Computed values

1. Pd₃Zn₂O₈ (C2/m), (110) surface, film thickness 10.0 Å: HSE06 surface energy γ 1.3 J/m^2
2. InGa₂As₂Sb (I4̄m2), (100) surface, film thickness 10.5 Å: r2SCAN+SOC (remark: doubtful: it includes the strain energy of another functional's geometry) surface energy γ 0.6 J/m^2